Computed values

the reaction Al(CH3)2(Cp)* → Al(CH3)(Cp)* + CH3* on Al/Ru-terminated RuAl(110) by harmonic transition-state theory on RPBE//rev-vdW-DF2 (remark: an adsorbate's ring lies on the surface, and has nearly left its metal; no saddle was found on the path) -> log10 k_fwd (s⁻¹) at 200 °C 13.0, log10 k_fwd (s⁻¹) at 300 °C 13.1, log10 k_fwd (s⁻¹) at 400 °C 13.1, lg(k_rev/s⁻¹) at 300 °C, site-normalised, unit coverages 11.2
the reaction CH3CH2I* → C2H5* + I* on Mo(110) precovered with 1.7 C6H6 per nm², 1.75 nm² cell by harmonic transition-state theory on r2SCAN+rVV10//rev-vdW-DF2 (remark: the same calculation in rev-vdW-DF2 missed its lab check on clean surfaces' barriers; further bonds break past the saddle) -> log10 k_fwd (s⁻¹) at 200 °C 13.0, log10 k_fwd (s⁻¹) at 300 °C 13.1, log10 k_fwd (s⁻¹) at 400 °C 13.0, lg(k_rev/s⁻¹) at 300 °C, site-normalised, unit coverages -6.3
CH2* dissociation to CH* + H* at the (100) surface of iridium by harmonic transition-state theory on rev-vdW-DF2 (remark: this method missed its lab check on barriers) -> log10 k_fwd (s⁻¹) at 200 °C 11.8, log10 k_fwd (s⁻¹) at 300 °C 12.1, log10 k_fwd (s⁻¹) at 400 °C 12.3, lg(k_rev/s⁻¹) at 300 °C, site-normalised, unit coverages 3.9
reaction Cu(hfac)(vtms)* → Cu(CF3C(O)CC(CF3)O)(vtms)* + H* on Al-terminated θ-CuAl2(001) precovered with 1.6 CH3CH(CH2)CH3 per nm², 1.83 nm² cell, hfac: hexafluoroacetylacetonate, vtms: vinyltrimethylsilane, SiC5H12 by harmonic transition-state theory on r2SCAN+rVV10//rev-vdW-DF2 (remark: the same calculation in rev-vdW-DF2 missed its lab check on clean surfaces' barriers; the layer has a lower arrangement that the search missed; may be too fast, as any rise to the separated fragments isn't counted) -> log10 k_fwd (s⁻¹) at 200 °C -10.8, log10 k_fwd (s⁻¹) at 300 °C -6.6, log10 k_fwd (s⁻¹) at 400 °C -3.6, decadic logarithm of the reactive sticking coefficient at 300 °C in the absence of blocking by the layer 0.0
splitting of adsorbed SiH2Cl2 into adsorbed SiH2Cl and one chlorine adatom on Si-terminated NiSi2(111) with silicon predeposited at an areal density of 15.6 atoms/nm², A = 1.15 nm² by harmonic transition-state theory on r2SCAN+rVV10//rev-vdW-DF2 (remark: the same calculation in rev-vdW-DF2 missed its lab check on clean surfaces' barriers) -> log10 k_fwd (s⁻¹) at 200 °C 5.5, log10 k_fwd (s⁻¹) at 300 °C 6.6, log10 k_fwd (s⁻¹) at 400 °C 7.5, log10 of the reactive sticking coefficient at 300 °C -6.5
CoH(PF3)4* + H* → Co(PF3)4* + H2* on Si-terminated CoSi2(111) with a H precoverage of 8.1 per nm², A = 1.49 nm² by harmonic transition-state theory on r2SCAN+rVV10//rev-vdW-DF2 (remark: the same calculation in rev-vdW-DF2 missed its lab check on clean surfaces' barriers; the layer has a lower arrangement that the search missed; may be too fast, as any rise to the separated fragments isn't counted; further bonds break past the saddle) -> base-10 logarithm of the per-site forward rate constant in s⁻¹ at 200 °C and unit coverages -1.8, base-10 logarithm of the per-site forward rate constant in s⁻¹ at 300 °C and unit coverages 0.9, base-10 logarithm of the per-site forward rate constant in s⁻¹ at 400 °C and unit coverages 2.9
the reaction Al(N(CH3)2)2(hfac)* → Al(N(CH3)2)2* + hfac* on Al/Cu-terminated η2-CuAl(001) (axes b < c < a), hfac: hexafluoroacetylacetonate by harmonic transition-state theory on rev-vdW-DF2 (remark: this method missed its lab check on barriers; the barrier may be too low, as DFT didn't follow the whole path) -> log10 k_fwd (s⁻¹) at 200 °C 4.1, log10 k_fwd (s⁻¹) at 300 °C 5.6, log10 k_fwd (s⁻¹) at 400 °C 6.7, lg(k_rev/s⁻¹) at 300 °C, site-normalised, unit coverages 7.0, log10 of the reactive sticking coefficient at 300 °C 0.0
step N2H4* → NH2NH* + H* on COD-precovered Ru(0001) (1.3 COD/nm²), 1.59 nm² cell, cod: 1,5-cyclooctadiene by harmonic transition-state theory on RPBE//rev-vdW-DF2 -> log10 k_fwd (s⁻¹) at 200 °C 6.3, log10 k_fwd (s⁻¹) at 300 °C 7.6, log10 k_fwd (s⁻¹) at 400 °C 8.5, lg(k_rev/s⁻¹) at 300 °C, site-normalised, unit coverages 1.6
the reaction iPr-amd* → CH3CH(CH3)NC(CH3)NC(CH3)CH3* + H* on Al-terminated NiAl(100), iPr-amd: N,N'-diisopropylacetamidinate by harmonic transition-state theory on RPBE//rev-vdW-DF2 -> log10 k_fwd (s⁻¹) at 200 °C 2.1, log10 k_fwd (s⁻¹) at 300 °C 3.8, log10 k_fwd (s⁻¹) at 400 °C 5.0, lg(k_rev/s⁻¹) at 300 °C, site-normalised, unit coverages 2.9
dissociation of adsorbed Ni(CH2CHCH2)2 into adsorbed Ni(CH2CHCH2)(CH2CCH2) and adsorbed H on Ni-terminated δ-Ni2Si(100), axes ordered b < a < c, at a N(CH3)2 precoverage of 2.9 nm⁻², A = 1.05 nm² by harmonic transition-state theory on optB88-vdW//rev-vdW-DF2 (remark: the same calculation in rev-vdW-DF2 missed its lab check on clean surfaces' barriers; the layer rearranges into a higher form than its reference, and a lower one may exist; an adsorbed state may be short-lived; may be too fast, as any rise to the separated fragments isn't counted) -> log10 k_fwd (s⁻¹) at 200 °C 4.0, log10 k_fwd (s⁻¹) at 300 °C 5.6, log10 k_fwd (s⁻¹) at 400 °C 6.8
cleavage of SiH2Cl2* into SiH2Cl* and Cl* on NiSi(111) with Ni/Si termination and 6.9 preadsorbed Cl per nm², A = 1.16 nm² by harmonic transition-state theory on RPBE//rev-vdW-DF2 (remark: the reactant is unbound in this method, so this means little) -> log10 k_fwd (s⁻¹) at 200 °C -12.2, log10 k_fwd (s⁻¹) at 300 °C -8.2, log10 k_fwd (s⁻¹) at 400 °C -5.4
the reaction CHCHO* → HCO* + CH* on Rh(100) by harmonic transition-state theory on r2SCAN+rVV10//rev-vdW-DF2 (remark: the same calculation in rev-vdW-DF2 missed its lab check on barriers) -> log10 k_fwd (s⁻¹) at 200 °C 1.6, log10 k_fwd (s⁻¹) at 300 °C 3.7, log10 k_fwd (s⁻¹) at 400 °C 5.2, lg(k_rev/s⁻¹) at 300 °C, site-normalised, unit coverages -3.9